Compound  Space group  Case  Functional  Result  experiment
NbW₃S₂Se₆  Imm2  -  LDA  near-Fermi-level density of states (DOS, window half-width ≈ 0.4 eV) 0.347 states/eV per atom  -
VPt₃S₈  P-3m1  Ta_Pt (site 1 of 2), 1 in 9  r2SCAN+rVV10  near-Fermi-level density of states (DOS, window half-width ≈ 0.4 eV) 0.380 states/eV per atom; spin polarisation near the Fermi level 58.34 %; net spin magnetic moment per cell 3.991 Bohr magnetons; largest local magnetic moment (spin contribution) 1.329 Bohr magnetons  -
MgSc2Au  P4/mmm  -  TM  near-Fermi-level density of states (DOS, window half-width ≈ 0.4 eV) 0.706 states/eV per atom  -
TaSi₇C₈  Cm  V_Si⁰ (site 6 of 7), 32-atom cell  vdW-DF-cx  near-Fermi-level density of states (DOS, window half-width ≈ 0.4 eV) 0.162 states/eV per atom  -
1T-TiSe₂  P-3m1  Re_Ti, 25% Re  HLE17  near-Fermi-level density of states (DOS, window half-width ≈ 0.4 eV) 0.608 states/eV per atom  -
C15 NbCo₂  Fd-3m  Bi_Nb, 1 in 8  r²SCAN  near-Fermi-level density of states (DOS, window half-width ≈ 0.4 eV) 1.361 states/eV per atom  -
Mn2Fe5Co  P3m1  -  PBEsol  near-Fermi-level density of states (DOS, window half-width ≈ 0.4 eV) 1.279 states/eV per atom  -
CoPdGe2Si2  R3m  -  HSE06  near-Fermi-level density of states (DOS, window half-width ≈ 0.4 eV) 0.181 states/eV per atom  -
CuAl2-type FeGe₂  -  Sb_Ge, 1 in 16  r²SCAN  near-Fermi-level density of states (DOS, window half-width ≈ 0.4 eV) 0.413 states/eV per atom; spin polarisation near the Fermi level -5.75 %; net spin magnetic moment per cell 14.13 Bohr magnetons; largest local magnetic moment (spin contribution) 2.083 Bohr magnetons  -
L12 Fe3Ga  Pm-3m  -  HSE12  near-Fermi-level density of states (DOS, window half-width ≈ 0.4 eV) 0.522 states/eV per atom; spin polarisation near the Fermi level -52.98 %; largest local magnetic moment (spin contribution) 3.144 Bohr magnetons  Fe3Ga (Fm-3m): ordered moment = 1.5 μB (for Fe, 298 K, site A)
Pt₃Au₂Cu₂  P-1  -  PBEsol  near-Fermi-level density of states (DOS, window half-width ≈ 0.4 eV) 0.683 states/eV per atom  -
Hf₄TaNb₃N₈  Pm  V_Hf⁰ (site 2 of 4), 32-atom cell  HSE06  near-Fermi-level density of states (DOS, window half-width ≈ 0.4 eV) 0.272 states/eV per atom  -